Computed values

RhAsS (#29), Ni-on-Rh substitution, sublattice concentration 1/8 by RS-DDH (remark: doubtful) => net spin moment of the cell 0.250 μB, largest spin moment on one atom 0.246 μB
In$_{4}$AlP$_{2}$As$_{3}$ (#8), Hg-on-In substitution (site 2 of 4), sublattice concentration 1/12 by r2SCAN (remark: doubtful: the moment doesn't fit the electron count, so bands are partly filled on this k-mesh) => net spin moment of the cell 0.545 μB, largest spin moment on one atom 0.051 μB
SiO$_{2}$ (#19), Be-on-Si substitution (site 2 of 2), Be doping level: 12.5% by r2SCAN => net spin moment of the cell 2 μB, largest spin moment on one atom 0.424 μB
CsGaSe2 (C2/c), Bi substituting for Se, 1 in 16 by r2SCAN+rVV10 => net spin moment of the cell 1 μB, largest spin moment on one atom 0.343 μB
KCu$_{2}$NbSe$_{4}$ (#6), As-on-Se substitution (next to 1 Cu and 1 Nb), sublattice concentration 1/16 by EV93 => net spin moment of the cell 0.996 μB, largest spin moment on one atom 0.267 μB
FeB (#63), Co-on-Fe substitution, sublattice concentration 1/12 by LDA (remark: doubtful: the result may owe much to the strain of another method's geometry) => net spin moment of the cell 18.11 μB, largest spin moment on one atom 1.755 μB
InMnVF$_{6}$ (#149), neutral native vanadium interstitial, 27 atoms/cell by PBEsol => net spin moment of the cell 26 μB, largest spin moment on one atom 4.277 μB
Cs$_{3}$MnO$_{3}$ (#1), Rb-on-Cs substitution (5-fold site), sublattice concentration 1/12 by PBEsol => net spin moment of the cell 0.000 μB, largest spin moment on one atom 2.908 μB
GeSi$_{4}$C$_{4}$Sn (#82), Ga-on-Ge substitution, sublattice concentration 1/4 by mTASK => net spin moment of the cell 1 μB, largest spin moment on one atom 0.175 μB
rutile GeO$_{2}$, B-on-Ge substitution, B doping level: 25% by LDA (remark: doubtful: the moment doesn't fit the electron count, so bands are partly filled on this k-mesh) => net spin moment of the cell 0.819 μB, largest spin moment on one atom 0.165 μB
Ba2La2ZnW2O12 (R-3), Nb substituting for W, 1 in 4 by PBEsol => net spin moment of the cell 0.997 μB, largest spin moment on one atom 0.140 μB
Ti$_{2}$SnPtS$_{8}$ (#156), neutral Sn antisite on the S site (site 5 of 8), 36 atoms/cell by TASK => net spin moment of the cell 0.000 μB, largest spin moment on one atom 0.001 μB